Simulation summary

| Crystal | Space group | Case | Theory | Remark | Result |
|---|---|---|---|---|---|
| bare TiN(111), ending in Ti | - | etch step CHF3(g) → CHF2 (on 3 Ti) + F (on 3 Ti) (CHF3 breaking its C-F bond), 0.93 nm² cell | r²SCAN+rVV10 | r2SCAN+rVV10's magnetism here may be an artefact | fluorine-carbon distance in the transition-state geometry, for the bond that breaks 1.70 Å; lower bound on the imaginary frequency of the transition state 672 cm-1 |
| alpha-quartz SiO2 | P3221 | P on Si's site next to a vacancy of Si, in its lowest form at each charge | HSE06 | the supercell may bias an open shell's anisotropy; depends on the cell's size; not checked against measurements | hydrostatic strain-induced shift in formation energy for charge state q = 0 at ΔV/V = -1.5% -54 meV; hydrostatic strain-induced shift in formation energy for charge state q = 0 at ΔV/V = +1.5% 69 meV; strain-induced shift in formation energy under -2% in-plane biaxial strain on (001), charge state q = 0 43 meV; formation energy at -1% strain under [100] uniaxial stress relative to the unstrained crystal, charge state 0, energetically most favourable orientation -71 meV; formation energy at +1% strain under [100] uniaxial stress relative to the unstrained crystal, charge state 0, energetically most favourable orientation -36 meV |
| α-quartz germanium(IV) oxide | - | sulfur dopant on an oxygen site, charge +1, spin 1/2, about C1 symmetry, nucleus: O with 2 Ge at 1.73 to 1.75 Å, 3.02 Å from the atom with the most spin | HSE06 | a lower, rearranged state exists | local p-channel spin population (PAW-sphere projection) 0.025 electrons |
| unsupported (001) nanosheet comprising 6 cationic layers of m-ZrO₂ (P21/c) | - | 2×1 cell, bare, doped with 2 N for O and 1 O vacancy per 54 Å² cell, dopants in the outermost cation layer | r²SCAN on r²SCAN+rVV10 geometries | not checked against measurements | dissolution energy of N from NH₃ with formation of H₂O 2.665 eV per N; ΔE_vac(doped) − ΔE_vac(undoped) with ΔE_vac taken as dopant-side face minus far face -0.72 eV |